r2SCAN+rVV10 gives h-GaN (layers fixed flat) with 41.7% Sc on the cation sublattice in fully substituted c-axis columns (fully relaxed Ga28Sc20N48 supercell) a volume per cation site of 23.77 Å3 and an axial ratio of 1.297.
r2SCAN+rVV10 on rescaled r2SCAN geometries gives the H–vacancy complex in Rh (#225) (H coordinated by 3 Rh) a binding energy of interstitial hydrogen to the vacancy excluding ZPE (positive for attraction) of 0.51 eV and an Eb(H–vacancy) for interstitial H (positive = bound, incl. r²SCAN ZPE) of 0.47 eV.
r2SCAN ΔSCF on r2SCAN+rVV10 geometries predicts that an F atom (in F3W; bonded to W) of the adsorbed product of the step WF4* → WF3* + F* (earlier: WF6 dissociates at its bond to F, then the fragment gives F to the face) on adsorbate-free Ru (0001) facet (coverage 0.99 × 10¹⁴ cm⁻²) (remark: its lab check passed, but had no case like this; the product may have lower forms) has a binding energy of the F 1s photoemission line (zero at the Fermi level, calibrated using one measured line) of 683.52 eV.
r2SCAN meta-GGA gives an In atom (bonded to 5 O; to 6 O without the defect; 3.03 Å from the defect) at interstitial H (charge -1; as H on metal; nearest metals In at 1.9 Å, In at 2.0 Å, In at 2.9 Å, In at 3.0 Å and In at 3.2 Å) in amorphous In2O3 (remark: not checked against measurements; a learned potential made the glass; usually not the lowest form at this charge; without the cell's charged background, about 0.2 eV higher per unit of positive charge; with the core hole its sign may differ) an initial-state In 1s core-level binding energy shift relative to the In average in the defect-free film of 0.13 eV and an In 1s BE shift (initial state only, same atom, defective minus pristine) of 0.11 eV.
DFT-LDA predicts that Gd,Nb-codoped polar orthorhombic ZrO2 (Pca2₁) with 3.12% Gd and 3.12% Nb on the cation sites (σ = 0, single SQS configuration, Zr30GdNbO64) (remark: not checked against measurements) has an a lattice parameter of 5.218 angstrom, a cell parameter b of 5.023 angstrom and a lattice parameter c of 5.038 angstrom.
HSE06-D3(BJ)//r2SCAN+rVV10 gives the reaction MeSH → SMe* + H* (by S-H scission; MeSH = methanethiol) on amorphous HfO2 with 6.7×10¹⁴ OH/cm² (surface cell area 1.19 nm²) (remark: r2SCAN+rVV10 missed its lab check on barriers; one patch of a glass that a learned potential made; other bonds change too) an activation barrier from the adsorbed state of 0.42 eV and a transition-state energy relative to the separated reactants of -0.53 eV.
r2SCAN+rVV10 predicts that the reaction Ni(OCH3)* + Cl* + CH3OH(g) → Ni(OCH3)2* + HCl(g) at a top Ni atom (originally bonded to 5 Cl) on NiCl2(10-14) (1.44 nm² cell) (remark: not checked against measurements) has a reaction energy for uptake of the ligand of 0.47 eV.
B3LYP-D4/C-PCM with no outer waters gives the monocation [Mn(OH)2(H2O)4]⁺ in water solution (octahedral geometry, quintet state) a harmonic wavenumber of the highest-frequency mode of 3822 cm⁻¹.
PBEsol + non-self-consistent spin-orbit coupling on rescaled r2SCAN geometries predicts that a free-standing 0.66 nm thick (100) film of Ta (Im-3m) (4 atomic layers) has a g(EF), electronic density of states per atom at the Fermi level of 1.42 states/(eV atom).
r2SCAN with HSE06 band edges predicts that a substitutional tantalum impurity at the hafnium site (Ta_Hf) in hafnon (HfSiO4) (Δμi = 0 for all elements, relative to the elemental phases) (remark: not checked against measurements) has a formation energy (EF = Eg/2) of 2.72 eV and a stable charge state q at midgap EF of 1 e.
ωB97M-V/SMD//B3LYP-D4 predicts that In–O bond cleavage in InF2(H2O)-OIn(OH)2(H2O) (a cluster model of In2O3) by F⁻ in aqueous solution (3 additional explicit water molecules, 1 M etchant, pathway in which the metal first binds the incoming group) (remark: this method missed its lab check; includes the metal's uptake of water; the metal may hold too few waters; forms with a further bridge, which can be much lower, were left out) has a Gibbs free energy of association of the separated reactants into the reactant complex at 25 °C of -50.7 kJ mol⁻¹, a G_rel of the 1st TS (forming In–F bond, 25 °C, zero at separated reactants) of -23.1 kJ mol⁻¹, a G_rel of the intermediate after coordination of a new non-water ligand to the metal and before bond cleavage (25 °C, reference: separated reactants) of -75.7 kJ mol⁻¹, a ΔG of TS2 vs. separated reactants (In–O cleavage, 25 °C) of -22.5 kJ mol⁻¹ and a ΔGPC relative to isolated reactants (T = 25 °C) of -24.2 kJ mol⁻¹.
rev-vdW-DF2//r2SCAN+rVV10 gives the reaction H(surface) + HBr(g) → Br(surface) + H2(g) on Si0.5Ge0.5(100)-(2×1) with one H per dimer atom, after substituting Br for 0.8 H per nm² (1.23 nm² supercell) (remark: r2SCAN+rVV10 missed its lab check on metals; one random arrangement of the alloy) an average ΔE of reaction over the coverage range from zero to the present coverage of -0.92 eV.
B2GP-PLYP-D3(BJ)//ωB97X-D3(BJ) predicts that the gas-phase dissociative electron attachment e⁻ + MoOCl(NEt2) → MoOCl + NEt2⁻ (remark: not checked against measurements; a ground state's spin is unsure) has a thermochemical threshold at 0 K of 2.86 eV.
r2SCAN meta-GGA predicts that GaN (wurtzite), Er content 25% of cation sites (σ = 0, single SQS configuration, Ga36Er12N48) (remark: the same calculation in r2SCAN+rVV10 missed its lab check) has an optical dielectric constant normal to the c-axis of 5.82 and an electronic contribution-only relative permittivity ε∞,33, 3 ∥ c of 5.92.
ωB97M-V//ωB97X-D3(BJ) predicts that the reactant complex of the gas-phase protolysis SiF4 + N2H4 → SiF3NHNH2 + HF (singlet) (remark: not checked against measurements) has an enthalpy relative to the separated reactants at 298 K of -45.2 kJ mol⁻¹.
ωB97M-V//ωB97X-D3(BJ) predicts that the dissociative attachment process e + GeH2(AsH3) → H⁻ + GeH(AsH3) in the gas phase (remark: not checked against measurements) has a thermochemical threshold at 0 K of 2.17 eV.
r2SCAN+rVV10 gives a freestanding single layer of puckered GeS missing two neighboring sulfur atoms from one plane (remark: the same atoms are lower as another defect; not checked against measurements) a charge-neutral formation energy, α-S reference of 3.92 eV, an E_f (q = 0, Ge-rich) of 3.27 eV and an E_f (q = 0, S-rich) of 3.92 eV.
LAK on r2SCAN geometries gives the O atom (of those within 4 Å) whose 1s level changes most at an O vacancy (charge +2) in a-InGaZnO4 model prepared by cooling at 3 K/ps (remark: such values missed their lab check; a learned potential made the glass; some sites aren't minima in HSE06; some sites include a lasting rearrangement of the glass) a size of the quadrupole coupling C_Q of ¹⁷O (mean over the 3 sites where it's bonded to 1 In, 2 Ga and 1 Zn) of 3.64 MHz, a size of the quadrupole coupling C_Q of ¹⁷O (mean over the 3 sites where it's bonded to 1 In, 1 Ga and 1 Zn) of 3.97 MHz and a size of the quadrupole coupling C_Q of ¹⁷O (mean over the 3 sites where it's bonded to 1 In, 1 Ga and 2 Zn) of 2.47 MHz.
rev-vdW-DF2//r2SCAN+rVV10 gives the reaction SiHCl3(g) → SiHCl2* + Cl* (dissociative adsorption; SiHCl2 goes to the P atom and Cl to the Si atom) at the two atoms of one dimer (bare Si and bare P) on otherwise H-covered Si(001)-2×1 (2.36 nm² cell) (remark: not checked against measurements) an adsorption energy of the reactant before it reacts (negative values mean binding) of -0.37 eV and a reaction energy ΔE, separated reactants → product of -0.73 eV.
r2SCAN+rVV10 with HSE06 band edges + a hydrogenic model with r2SCAN's band mass gives a substitutional silver impurity at the germanium site (Ag_Ge) in rhombohedral GeTe (growth conditions chosen to minimise the dopant's formation energy, chemical potentials of -0.12 eV (Ag) and -0.06 eV (Ge) referenced to the elements) (remark: not checked against measurements) a defect formation energy at the valence band maximum (q = 0) of 0.11 eV.
r2SCAN-D4/SMD//B3LYP-D4 gives the aqueous-phase oxidation of Si(GeH3)2F-GeH3 (a cluster representing SiGe) at the Si-Ge bond by the HO2⁻ ion (1 M etchant, +3 explicit H2O, multi-step oxidation) (remark: this method missed its lab check) a Gibbs free energy of association of the separated reactants into the reactant complex at 25 °C of 20.7 kJ mol⁻¹, a free energy of the adduct intermediate relative to the isolated reactants at 25 °C of -26.4 kJ mol⁻¹, a ΔG(isolated reactants → TS2) at 25 °C (Ge-O formation, Si-Ge and O-O cleavage and H transfer in TS2) of -33.6 kJ mol⁻¹ and a ΔGPC relative to isolated reactants (T = 25 °C) of -447.4 kJ mol⁻¹.
transition-state theory on r2SCAN+rVV10 gives Mo(C6H6)2 adsorbed on a full inhibitor layer of aniline (bound by aniline → C6H6N* + ½ H2; 4.5 per nm²) on bare TiN(100) slab (1.78 nm² supercell, gas pressure 10 Pa) (remark: not checked against measurements; a structure isn't fully relaxed; with estimated vibrations) a common logarithm of the fraction of sites occupied by the intact molecule at equilibrium at 250 °C, disregarding reactions of -7.5.
ωB97M-V//ωB97X-D3(BJ) predicts that the gas-phase dissociative electron attachment e⁻ + GeMeI3 → GeI3⁻ + CH3 (remark: not checked against measurements) has a thermochemical threshold at 0 K of -0.83 eV.
harmonic transition-state theory on RPBE//rev-vdW-DF2 gives the decomposition of adsorbed Ta(CH3CH(CH2)CH3)Cl4 to adsorbed Ta(CH3C(CH2)CH3)Cl4 and an adsorbed hydrogen atom on the aluminum-terminated (110) surface of Al3Ta (remark: the barrier may be too low, as DFT didn't follow the whole path) a log10(kf/s⁻¹) at 200 °C of 2.7, a log10(kf/s⁻¹) at 300 °C of 4.5, a log10(kf/s⁻¹) at 400 °C of 5.7 and a base-10 logarithm of the per-site reverse rate constant in s⁻¹ at 300 °C and unit coverages of 7.8.
r2SCAN meta-GGA predicts that interstitial H in amorphous In-W oxide (In:W = 14:1) (charge +1, as a hydroxyl whose O is bonded to In at 2.19 Å, In at 2.22 Å, In at 2.62 Å, with the next O 2.18 Å from H) (remark: a learned potential made the glass; this method's wavenumbers just missed their lab check) has a harmonic O–H stretch wavenumber of 3653 cm⁻¹, a R_O-H of 0.972 angstrom and a net atomic charge of H from Bader analysis of 0.60 e.
r2SCAN+rVV10 predicts that P21/c ZrO2 with 6.25% of the cations replaced by Si (lattice-matched to the polar phase's (001) plane under -1% biaxial strain, own minimum-energy orientation, cation disorder from a single Zr30Si2O64 SQS) (remark: the monoclinic phase is strongly distorted) has an effective coordination of Si atoms of 4.0, a mean Si bond length of 1.662 angstrom, an effective coordination of Zr atoms of 6.5, a mean Zr bond length of 2.129 angstrom, an effective coordination of O atoms of 3.0 and a mean O bond length of 2.073 angstrom.
scalar-relativistic r2SCAN gives the isolated neutral S–As diatomic system (lowest-lying state found, unrestricted orbitals) a ⟨S²⟩ value at R = 1.8 Å of 0.76 and a ⟨S²⟩ value at R = 2 Å of 0.76.
B2GP-PLYP-D3(BJ)//ωB97X-D3(BJ) gives the gas-phase dissociative ionization e⁻ + n-C3F7 → CF3CF2CF + F⁺ + 2 e⁻ (parent molecule: heptafluoropropyl radical) (remark: not checked against measurements) a thermochemical threshold at 0 K of 22.19 eV.
r2SCAN+rVV10 gives a coherently strained Zn film on clean Ti-terminated TiN(111) a biaxial misfit strain relative to the film's own hcp (0001) plane (tensile positive) of 15.1 % and a coherency strain relative to fcc (111) with the same volume per atom (tensile positive) of 9.8 %.
RPBE gives diffusion of the Al vacancy along the Σ5 (310)[001] symmetric tilt grain boundary in CsCl-type RuAl (remark: not checked against measurements) a migration energy barrier in the [001] direction of 0.30 eV and a migration energy barrier in the [1-30] direction of 2.33 eV.
rev-vdW-DF2//r2SCAN+rVV10 gives the reaction Si2H6 → SiH2(SiH3)* + H* on amorphous Al2O3 with 7.2×10¹⁴ OH/cm² (surface cell area 1.11 nm²) (remark: not checked against measurements; a product has no bond to the surface, and might desorb; one patch of a glass that a learned potential made; the slab has a lower form) a final-state energy with products adsorbed, relative to reactants at infinite separation of -0.20 eV.
RPBE gives interstitial H at the coincidence interface of RuAl(110) with Ti(0001) (one solute atom per 1.26 nm², matched at 10:18 surface cells, rotated by 5.3°, Ti strained by -2.2% and -4.2%) (remark: the same calculation in r2SCAN missed its lab check; an idealized interface, with no sites tried inside the Ti; the conductor would break within itself first) a ΔW_sep per solute atom (Rice-Wang), solute on the Ti fracture surface, negative for embrittlement of -0.71 eV.